Simulation summary

1. amorphous Si3N4 with surface NH2 (4.3 nm⁻²) and NH (4.3 nm⁻²), band of the Si-N stretch of NH bonded to Hf and Si (mixed with the bend of NH bonded to Hf and Si; one mode per cell) at the reacting site after the step N-H* + HfCl4 → N-HfCl3* + HCl, 1.2 nm² cell: PBEsol (remark: not checked against measurements; one small patch, and a learned potential made the glass; the product may have lower forms; rough, from few k-points) IR intensity per cell summed over both in-plane directions 160 km/mol
2. a-SiO2 surface at a coverage of 4.1 OH/nm², band of the bend of OH bonded to Si (mixed with the Si-O stretch of OH bonded to Si; motion of the slab's own bonds; one mode per cell) at the reacting site after the step O-H* + SiHCl3 → O-SiHCl2* + HCl, 1.5 nm² cell: r²SCAN+rVV10 (remark: not checked against measurements; one small patch, and a learned potential made the glass; the product may have lower forms) IR intensity per cell with the field normal to the surface 85 km/mol
3. Si(111), with one H on each top Si atom, band of the N-C stretch of CH2 bonded to C and N (mixed with the N-C stretch of CH3 bonded to N; 3 modes per cell) at the reacting site after the step Si-H* + Hf(NEtMe)4 → Si-Hf(NEtMe)3* + HNEtMe, 1.2 nm² cell: PBEsol (remark: not checked against measurements; the product may have lower forms) IR intensity per cell with the field normal to the surface 3.6 km/mol
4. clean Mo(110), band of the umbrella of CH3 bonded to Si (one mode per cell) at the reacting site before the step F* + SiMe3* → SiMe3F (earlier: SiMe3F dissociates at its bond to F), 1.1 nm² cell: rev-vdW-DF2 (remark: not checked against measurements) IR intensity per cell with the field normal to the surface 1.3 km/mol
5. bare Ir(111), band of the Ir-Si stretch of Si bonded to three C and Ir (mixed with the skeletal bend at Si bonded to three C and Ir; one mode per cell) at the reacting site before the step SiMe3* → SiMe2* + Me* (earlier: SiMe3(NMe2) dissociates at its bond to NMe2), 1.0 nm² cell: PBEsol (remark: not checked against measurements) IR intensity per cell with the field normal to the surface 7.1 km/mol